{"formula": "rhombohedral PtGe4Se3Te2", "sg": "R3m", "xc": "PET-OMAD-S (machine-learned potential)", "heat of formation [eV per atom]": -0.15}
{"formula": "Er4MnS7", "sg": "Cm", "xc": "GGA-PBE", "heat of formation [eV per atom]": -2.08}
{"formula": "ZrIr6Ge3Si3", "sg": "P-6m2", "xc": "r2SCAN meta-GGA", "heat of formation [eV per atom]": -0.36}
{"formula": "CoGaO3", "sg": "Cmcm", "xc": "PBE+U", "heat of formation [eV per atom]": -1.67}
{"formula": "trigonal niobium zirconium carbide NbZrC2", "sg": "P3m1", "xc": "GGA-PBEsol", "heat of formation [eV per atom]": -0.23}
{"formula": "orthorhombic GeZr2O6", "sg": "Immm", "xc": "GGA-PBE", "heat of formation [eV per atom]": -2.49}
{"formula": "rhombohedral scandium bismuth aluminum oxide ScBi2AlO6", "sg": "R3", "xc": "GGA-PBE", "heat of formation [eV per atom]": -2.19}
{"formula": "ZrNbO4", "sg": "Pmmn", "xc": "DFT-LDA", "heat of formation [eV per atom]": -3.33}
{"formula": "rhombohedral palladium nickel silicide Pd3NiSi4", "sg": "R3", "xc": "MACE-MPA-0 (machine-learned potential)", "heat of formation [eV per atom]": -0.39}
{"formula": "Al2PAs", "sg": "R3m", "xc": "DFT-LDA", "heat of formation [eV per atom]": -0.56}
{"formula": "ZnPbSi", "sg": "P63/mmc", "xc": "GGA-PBE", "heat of formation [eV per atom]": 0.49}
{"formula": "LiAgAsCl", "sg": "Pmmn", "xc": "GGA-PBEsol", "heat of formation [eV per atom]": -0.65}
{"formula": "trigonal ZrSi4C5", "sg": "P3m1", "xc": "GGA-PBE", "heat of formation [eV per atom]": -0.12}
{"formula": "ZrHfSe4", "sg": "P4/mmm", "xc": "PET-OMat-S (machine-learned potential)", "heat of formation [eV per atom]": -0.98}
{"formula": "lithium fluoride LiF", "xc": "r2SCAN meta-GGA", "remark": "doubtful: it includes the strain energy of another functional's geometry", "heat of formation [eV per atom]": -3.13, "experiment": "formation enthalpy = -146.3 kcal/mol (rock-salt)"}
{"formula": "orthorhombic Pt2GeSi", "sg": "Pmc2_1", "xc": "GGA-PBEsol", "heat of formation [eV per atom]": -0.61}